DFT results

Mo1 Ni14 V1 (Imm2); r2SCAN meta-GGA; volume: 10.8 Å^3/atom
ordered Mg0.2Hg0.8Te (R3m); HSE06 hybrid DFT; calculated widest gap in the density of states around E_F: 0.277 eV; calculated HOMO-LUMO energy gap ΔE_HL: 0.277 eV
Cd4 Hg3 S6 Se1 (R3m), neutral Se-on-S antisite (site 1 of 6), 42-atom cell; HSE06 hybrid DFT (remark: doubtful); calculated widest gap in the density of states around E_F: 0.661 eV
ordered MoS0.25SeTe0.75 (Cm), neutral Mo-on-Te antisite (site 1 of 3), 24-atom cell, from the pure elements; r2SCAN meta-GGA (remark: doubtful: it includes the strain energy of another functional's geometry); ΔE_f: 3.92 eV
ScTiIrCo (F-43m), Hf substituting for Ti, 1 in 8; SevenNet-l3i5 (machine-learned potential); substitution energy: -0.17 eV
2H-ScCuO2, Mo replacing Sc, 1 in 8; optB88-vdW (remark: doubtful: it includes the strain energy of another functional's geometry); substitution energy: 5.90 eV
Ca2AuGe2 (C2/m), (010) surface, 6.6 Å film; DFT (PBEsol); mean density of states in a window of roughly ±0.2 eV centred on E_F: 0.620 states/eV per atom
Ag2WSe4 (I-42m), sheet, 2 layers; rVV10; CBM effective mass: 0.63 mₑ